formula & space group & measured & method & remark & formation energy [eV per atom] \\
\hline
skutterudite nickel triphosphide & - & formation enthalpy = -48 kcal/mol (298 K) & revPBE & - & -0.28 \\
hafnium tantalum niobium nitride HfTaNbN₃ & No. 44 & - & DFT-r2SCAN & doubtful: it includes the strain energy of another functional's geometry & -1.37 \\
titanium tin oxide TiSn₂O₆ & No. 5 & - & MACE-MPA-0 (machine-learned potential) & - & -2.17 \\
barium copper vanadium fluoride BaCuVF₆ & No. 163 & - & PBE+U & - & -3.09 \\